Calculated properties

gas-phase dissociative electron attachment e⁻ + GaH2(OiPr) → GaH2 + OiPr⁻ by r2SCAN-D4//ωB97X-D3(BJ) (remark: not checked against measurements) -> thermochemical threshold energy at 0 K 2.21 eV
the gas-phase dissociative ionization e⁻ + Rh(C5Me5)(CO) → Rh(C5Me5)⁺ + CO + 2 e⁻ by r2SCAN-D4//ωB97X-D3(BJ) (remark: not checked against measurements; a ground state's spin is unsure) -> thermochemical threshold energy at 0 K 7.93 eV
EI fragmentation GaCl(NH2)2 + e⁻ → [NH2]⁺ + GaCl(NH2) + 2e⁻ (gas phase) by CCSD(T)//ωB97X-D3(BJ) (remark: not checked against measurements) -> thermochemical threshold energy at 0 K 14.97 eV
gas-phase dissociative ionization e⁻ + Hf(EtCp)(NMe2) → Hf(NMe2) + EtCp⁺ + 2 e⁻ by ωB97M-V//ωB97X-D3(BJ) (remark: not checked against measurements; spin-contaminated; a ground state's spin is unsure) -> thermochemical threshold energy at 0 K 12.08 eV
the gas-phase dissociative ionization e⁻ + PMe2 → PMe⁺ + CH3 + 2 e⁻ by B2GP-PLYP-D3(BJ)//ωB97X-D3(BJ) (remark: not checked against measurements) -> thermochemical threshold energy at 0 K 11.63 eV
gas-phase dissociative ionization e⁻ + SeHMe → SeMe + H⁺ + 2 e⁻ by CCSD(T)//ωB97X-D3(BJ) (remark: not checked against measurements) -> thermochemical threshold energy at 0 K 16.78 eV
gas-phase dissociative electron attachment e⁻ + Al(OiPr) → Al⁻ + OiPr by B2GP-PLYP-D3(BJ)//ωB97X-D3(BJ) (remark: not checked against measurements) -> thermochemical threshold energy at 0 K 4.83 eV
gas-phase dissociative ionization e⁻ + GaMePh → GaPh⁺ + CH3 + 2 e⁻ by B2GP-PLYP-D3(BJ)//ωB97X-D3(BJ) (remark: not checked against measurements) -> thermochemical threshold energy at 0 K 8.97 eV
gas-phase dissociative ionization e⁻ + AlBr3(NHMe2) → AlBr3⁺ + HNMe2 + 2 e⁻ by ωB97M-V//ωB97X-D3(BJ) (remark: not checked against measurements) -> thermochemical threshold energy at 0 K 12.26 eV
the gas-phase dissociative electron attachment e⁻ + ZnCl(acac) → ZnCl⁻ + acac, acac: acetylacetonato by PBE0-D3(BJ)//ωB97X-D3(BJ) (remark: not checked against measurements) -> thermochemical threshold energy at 0 K 1.97 eV
gas-phase dissociative ionization e⁻ + AsCl2(NHtBu) → AsCl2 + NHtBu⁺ (rearranged) + 2 e⁻ by ωB97M-V//ωB97X-D3(BJ) (remark: not checked against measurements) -> thermochemical threshold energy at 0 K 7.73 eV
gas-phase dissociative ionization e⁻ + GeCl4(py) → GeCl4⁺ + pyridine + 2 e⁻, py: pyridine by PBE0-D3(BJ)//ωB97X-D3(BJ) (remark: not checked against measurements) -> thermochemical threshold energy at 0 K 11.32 eV
the gas-phase dissociative ionization e⁻ + Mg(NMe2)(OH) → Mg(OH) + NMe2⁺ + 2 e⁻ by r2SCAN-D4//ωB97X-D3(BJ) (remark: not checked against measurements; a ground state's spin is unsure; the ion is taken intact, though it has a lower isomer) -> thermochemical threshold energy at 0 K 11.15 eV
the gas-phase ion-pair formation e⁻ + BH2Me → BHMe⁺ + H⁻ + e⁻ by r2SCAN-D4//ωB97X-D3(BJ) (remark: not checked against measurements) -> thermochemical threshold energy at 0 K 10.67 eV
appearance of O⁺ from gaseous SiOCl2 under electron impact (co-products: SiCl2 + 2 e⁻) by PBE0-D3(BJ)//ωB97X-D3(BJ) (remark: not checked against measurements) -> thermochemical threshold energy at 0 K 19.16 eV
EI fragmentation SiF2(NH3) + e⁻ → [NH3]⁺ + SiF2 + 2e⁻ (gas phase) by PBE0-D3(BJ)//ωB97X-D3(BJ) (remark: not checked against measurements) -> thermochemical threshold energy at 0 K 10.74 eV
gas-phase ion-pair formation e⁻ + SnCl2(py) → SnCl2⁻ + pyridine⁺ + e⁻, py: pyridine by PBE0-D3(BJ)//ωB97X-D3(BJ) (remark: not checked against measurements) -> thermochemical threshold energy at 0 K 8.34 eV
gas-phase ion-pair formation e⁻ + GeMe2I → GeMe2⁺ + I⁻ + e⁻ by B2GP-PLYP-D3(BJ)//ωB97X-D3(BJ) (remark: not checked against measurements) -> thermochemical threshold energy at 0 K 6.87 eV
the gas-phase ion-pair formation e⁻ + RhHCl2 → RhHCl⁺ (rearranged) + Cl⁻ + e⁻ by B2GP-PLYP-D3(BJ)//ωB97X-D3(BJ) (remark: not checked against measurements; a ground state's spin is unsure) -> thermochemical threshold energy at 0 K 7.31 eV
dissociative attachment of a free electron to TaOF3 (gas phase, products TaF3⁻ and O) by r2SCAN-D4//ωB97X-D3(BJ) (remark: not checked against measurements) -> thermochemical threshold energy at 0 K 7.48 eV
the gas-phase dissociative electron attachment e⁻ + BCl(NMe2)2 → BCl(NMe2) + NMe2⁻ by B2GP-PLYP-D3(BJ)//ωB97X-D3(BJ) (remark: not checked against measurements) -> thermochemical threshold energy at 0 K 4.24 eV
electron-impact fragmentation of CH2=CHCN gas into the cation CH2CCN⁺ and the atomic anion H⁻, parent molecule: acrylonitrile by B2GP-PLYP-D3(BJ)//ωB97X-D3(BJ) (remark: not checked against measurements) -> thermochemical threshold energy at 0 K 13.16 eV
gas-phase DEA reaction CrO2H2 + e⁻ → Cr(O)H2 + O⁻ by CCSD(T)//ωB97X-D3(BJ) (remark: not checked against measurements; some of this molecule's thresholds have a large triples correction; spin-contaminated) -> thermochemical threshold energy at 0 K 3.98 eV
electron-impact ion-pair formation from gas-phase GaHI giving GaH⁺ and I⁻ by ωB97M-V//ωB97X-D3(BJ) (remark: not checked against measurements) -> thermochemical threshold energy at 0 K 7.10 eV